First-principles data

We ran PBE+D3(BJ) on a two-dimensional structure of hexagonal gallium telluride (space group P63/mmc, hexagonal) (N = 3 layers) and found that its IP is 4.71 eV. Experiment gives GaTe (C2/m) an ionisation energy of 4.95 eV. We ran GGA-PBEsol on neutral antisite Ge on the Si sublattice (site 1 of 5) in triclinic ordered Si0.5Ge0.5 (space group P1, triclinic) (Si-rich case, periodic cell with 30 atoms) and found that its defect formation energy is -0.02 eV. We ran PET-OMat-S (machine-learned potential) on neutral antisite Ge on the Si sublattice (next to 1 Ge and 3 Si) in cubic ordered Si0.875Ge0.125 (space group P-43m, cubic) (Ge-rich case, periodic cell with 32 atoms) and found that its defect formation energy is 0.05 eV. We ran GGA-PBEsol on the neutral Hf vacancy in hexagonal ordered Hf0.5Zr0.5N (space group P-6m2, hexagonal) (36-site supercell, all Δμ = 0 relative to the elemental phases) and found that its defect formation energy is 4.38 eV. We ran GGA-PBE on a N dopant on a B site in AlB2-type yttrium diboride (-1% biaxial strain in the (0001) plane, 1/16 doping) and found that its cell parameter a is 3.263 Å, its c lattice constant is 3.861 Å, its average distance from the dopant site to its 3 nearest neighbors is 1.993 Å and its change in cell volume per atom is -0.347 %. We ran PBEsol+D3 on a neutral Li interstitial in cubic BaF2 (space group Fm-3m) (24-atom cell, Ba-rich) (remark: doubtful: it includes the strain energy of another functional's geometry) and found that its defect formation energy is 1.98 eV. When the (10-10) surface of wurtzite indium phosphide (space group P63mc, hexagonal) (slab thickness = 14.4 Å) is calculated with PBE+D3, the γ_surf is 0.67 J m⁻². Measurements on InP (F-43m) find a surface energy of 0.86 J/m² (single crystal, (110) face, indentation bend fracture). We ran GGA-PBEsol on the (0001) surface of A-type lutetium oxide (space group P-3m1, trigonal) (slab thickness = 17.2 Å) and found that its IP is 6.46 eV. When trigonal GaAlNP (space group P3m1, trigonal) is calculated with GGA-PBE, the lowest optical phonon frequency at Γ (imaginary shown as negative) is 112.0 1/cm. We ran GGA-PBE on zinc-blende CdS (space group F-43m) and found that its bulk modulus K is 54 GPa. Experimentally, CdS (P63mc) has a bulk modulus of 62 GPa. We ran r²SCAN on the (100) surface of monoclinic ZrTiGe2Si2 (space group C2, monoclinic) (slab thickness = 6.6 Å) and found that its electronic density of states near the Fermi level (within about 0.2 eV) is 0.545 states/eV per atom. When Al4P2AsSb (space group R3m) is calculated with revPBE+D3(BJ) (remark: doubtful: it includes the strain energy of another functional's geometry), the ΔHf is -0.29 eV per atom. We ran GGA-PBE on cubic La3YAl4O12 (space group Im-3m, cubic) and found that its electron effective mass is 0.56 m_0. We ran HSE on tetragonal copper(I) sulfide and found that its calculated minimum vertical band gap is 1.934 eV. As measured, Cu2S (γ (chalcocite), P21/c) has a smallest direct gap of 1.83 eV (film, 300 K, transmission and reflection). We ran GGA-PBEsol on rhombohedral ordered Sc0.5In0.5N (space group R-3m, rhombohedral) (remark: doubtful: it includes the strain energy of another functional's geometry) and found that its ΔHf is -0.93 eV per atom. When the (11-20) surface of hexagonal PdAg3 (space group P-6m2, hexagonal) (slab thickness = 4.2 Å) is calculated with GGA-PBEsol (remark: doubtful), the electronic density of states near the Fermi level (within about 0.2 eV) is 0.535 states/eV per atom. When rhombohedral In2GaAlO6 (space group R3, rhombohedral) is calculated with GGA-PBEsol, the harmonic mean of the directional hole effective masses is 1.886 m_0 and the energy of mixing ΔE_mix (reference states: In3AlO6 and Ga3AlO6, both in space group R3) is 4.837 meV/atom. When the neutral N vacancy in trigonal Li2MnN2 (space group P-3m1, trigonal) (simulation box of 45 atoms) is calculated with GGA-PBEsol, the net spin magnetic moment per cell is 26 μB and the max. atomic spin moment ms is 2.454 μB. When a sheet of SnGeTe2Se2 is calculated with PBE+SOC, the electronic density of states near the Fermi level (within about 0.4 eV) is 0.453 states/eV per atom. We ran GGA-PBEsol on the (110) surface of tetragonal Fe3MnPtNi (space group P4mm, tetragonal) (slab thickness = 5.4 Å) and found that its average nearest-neighbor distance is 2.476 Å, its distance between the top and bottom atomic planes of the slab is 3.934 Å and its minimum distance between any two atoms is 2.374 Å. We ran GGA-PBE on the (111) surface of L12 ZrIr3 (slab thickness = 6.9 Å) and found that its electronic density of states near the Fermi level (within about 0.2 eV) is 1.202 states/eV per atom. We ran GGA-PBEsol on a Ta dopant on a Nb site in rhombohedral HfNbCN (space group R3m, rhombohedral) (1 in every 7 substituted) and found that its substitution energy E_sub is -0.02 eV. When the neutral Co vacancy (site 1 of 2) in monoclinic Co3NiSi8 (space group C2/m, monoclinic) (36-site supercell, all Δμ = 0 relative to the elemental phases) is calculated with r²SCAN, the defect formation energy is 2.52 eV. When the (100) surface of beta-gallium oxide (space group C2/m, monoclinic) (slab thickness = 17.9 Å) is calculated with RPBE (remark: doubtful: it includes the strain energy of another functional's geometry), the γ_surf is 0.31 J m⁻². We ran r²SCAN on rhombohedral ordered Hf0.2Ti0.8N (space group R-3m, rhombohedral) and found that its ΔHf is -1.91 eV per atom. When a two-dimensional structure of ordered AlSe0.5S0.5 is calculated with RPBE, the IP is 5.90 eV. When the (001) surface of orthorhombic Co3Cu2 (space group Immm, orthorhombic) (slab thickness = 12.6 Å) is calculated with GGA-PBE, the electronic density of states near the Fermi level (within about 0.2 eV) is 1.023 states/eV per atom, the DOS spin polarization near EF is -67.04 % and the max. atomic spin moment ms is 1.662 μB. When the (11-20) surface of CuPt-type In0.5Ga0.5P (slab thickness = 6.0 Å) is calculated with PET-OMat-S (machine-learned potential), the γ_surf is 0.64 J m⁻². We ran GGA-PBE on the (11-20) surface of rhombohedral TaSiC2 (space group R3m, rhombohedral) (slab thickness = 4.8 Å) and found that its electronic density of states near the Fermi level (within about 0.2 eV) is 0.275 states/eV per atom. When the (100) surface of tetragonal HfSi4C5 (space group I-4, tetragonal) (slab thickness = 14.1 Å) is calculated with r2SCANh (remark: doubtful: the step to a band edge, which was taken from another method's bands, may not hold here), the CBM depth below vacuum is 4.92 eV. When a (001)-oriented film of Mo2Fe (roughly 13 Å in thickness, corresponding to a {110} face of the cubic parent) is calculated with PW91, the work function φ is 4.96 eV. When the (11-20) surface of trigonal Sn2PbSeTe2 (space group P3m1, trigonal) (slab thickness = 8.8 Å) is calculated with GGA-PBE, the CBM depth below vacuum is 3.68 eV.